formula	symmetry	theory	result
monoclinic RbTl₂TaO₄	Cm, no. 8	DFT (LDA)	theoretical VBM–CBM gap 3.00 eV
trigonal BaSn₂Te₃	P3̄m1, no. 164	MS-B86bl	effective mass of electrons 0.19 m0